{"formula": "Zn2VIO7", "sg": "Pc", "xc": "r2SCAN", "switching barrier upper bound [meV/atom]": 284, "polar well depth upper bound [meV/atom]": 284, "ideal switching field upper bound [MV/cm]": 85.4, "non-polar reference's energy above the crystal [meV/atom]": 284}